Calculated properties

DFT-r2SCAN run on N_O defect in a-In-Ga-Zn-O with a cation ratio of In:Ga:Zn = 2:1:3, charge 0, with N bonded to Ga at 1.89 Å, Zn at 1.98 Å, Zn at 2.05 Å, In at 2.19 Å (remark: a learned potential made the glass) finished: net charge on that N (Bader partitioning) = -1.29 e
r2SCAN+rVV10 run on parallel bilayer of SnS2 on GaSe with its upper layer shifted 1/6 of the cell's long diagonal from AbbA AbC stacking, sites lettered from the bottom, anions in capitals, strained to a common lattice, AbbA BcA is at 1/3 (remark: not checked against measurements) finished: energy measured from the AbbA BcA stacking sequence = 45.94 meV per unit cell, van der Waals gap (distance between facing atomic planes) = 3.569 Å, potential step ΔV (upper minus lower vacuum) = -34.8 mV
ωB97M-V//ωB97X-D3(BJ) run on gaseous HfCp(NMe2)3, name: (cyclopentadienyl)tris(dimethylamido)hafnium finished: proportion of N 2p character in the vertically ionised molecular orbital = 71 %, proportion of H 1s character in the vertically ionised molecular orbital = 16 %, proportion of C 2p character in the vertically ionised molecular orbital = 8 %, RMS radius of the orbital vacated by vertical ionization = 2.1 Å
DFT-HSE06 run on O vacancy with added N near the amorphous Al₂O₃/amorphous InGaZnO₄ interface, 2.4 Å into the amorphous InGaZnO4 from interface 1 (remark: one site in one model; a metastable level; the glass itself may hold the carrier; includes a wider rearrangement of the stack; this method missed its lab check) finished: Et − Ev (+1/0), a-InGaZnO₄ = 2.11 eV
DFT-r2SCAN run on beta-Ga₂O₃, arsenic-for-gallium substitution (As_Ga), charge +2, on the Ga site with 4 O at 1.84 to 1.87 Å, atom: O with 1 As at 1.71 Å and 1 Ga at 2.12 Å, 1.7 Å from the defect finished: net Bader charge on O in the ground state = -1.22 e, shift in the QTAIM atomic charge of O from its value in the defect-free crystal = 0.09 e
r2SCAN-D4//ωB97X-D3(BJ) run on gas-phase ion-pair formation e⁻ + ZnEtF → ZnF⁻ + C2H5⁺ + e⁻ (remark: not checked against measurements) finished: thermochemical threshold at 0 K = 9.21 eV
ωB97X-D3(BJ) run on gaseous SiH2(SMe), name: dihydrido(methanethiolato)silicon finished: net Hirshfeld charge on the Si atom = 0.18 e, Hirshfeld charge of each terminal hydrogen attached directly to the central silicon = -0.06 e, Hirshfeld charge on the methanethiolato ligand = -0.04 e, Hirshfeld ρs(Si) = 0.72, Hirshfeld ρs per terminal H at the central Si = 0.04, Hirshfeld spin population on the methanethiolato ligand = 0.17
r2SCAN-D4//ωB97X-D3(BJ) run on LaCl₂ → LaCl + Cl (gas phase) (remark: not checked against measurements; a ground state's spin is unsure) finished: 0 K bond dissociation energy = 5.21 eV